Computed values

With optPBE-vdW, we obtain for Ag$_7$Cu$_3$(110) surface [P4mm] (film 4.0 angstroms in thickness) (remark: doubtful: it includes the strain energy of another functional's geometry) a surface energy of 1.0 J/m².